First-principles data

The etch step (*O)SiF3 + CH3F(g) → *OCH3 + SiF4(g) (CH3F breaking the last Si-O back bond; once the site has reacted with 2 HF) on a-SiO<sub>2</sub> with 4.1 surface OH sites per nm² (at the Si atom initially coordinated to three F at 1.56, 1.57 and 1.57 Å and one O at 1.60 Å, breaking the 1.60 Å bond, 1.45 nm² supercell) was studied in r²SCAN+rVV10 (remark: not checked against measurements; one patch of a glass that a learned potential made; one site of one small amorphous model; the surface is metastable, as it has a lower form), where its adsorption energy of the pre-reaction complex (negative if exothermic) equals -0.41 eV, its E(separated products) − E(separated reactants) equals 0.12 eV, its energy of the separated products relative to the separated reactants for the best site found equals -0.08 eV and its ΔE<sub>rxn</sub> from isolated reactants to adsorbed products (before desorption) equals -0.27 eV.

The reaction N-H* + Hf(NEtMe)4 → N-Hf(NEtMe)3* + HNEtMe (first ligand exchange) on Si(100)-(2×1):NH<sub>2</sub>,H with one NH<sub>2</sub> and one H per dimer and the NH<sub>2</sub> groups aligned along one side of the row (in-plane supercell area 1.18 nm²) was studied in ωB97M-V//r²SCAN+rVV10 (remark: not checked against measurements), where its precursor-state adsorption energy before reaction (negative = bound) equals -1.07 eV, its energy of reaction between isolated reactants and isolated products equals -0.75 eV, its overall reaction energy at the best site found, separated reactants to separated products equals -1.00 eV, its energy of reaction from isolated reactants to adsorbed products, before any product desorbs equals -1.29 eV and its E<sub>des</sub> of the gaseous product equals 0.54 eV.